First-principles data

Q: What does r2SCAN give for orthorhombic Sc4Ag4AlGa3 (space group Imm2, no. 44) (remark: doubtful: the cell and its end members may not have kept one structure)?
A: The enthalpy of mixing ΔH_mix from the P-6m2 end members ScAgGa and ScAgAl is -1.630 meV/atom.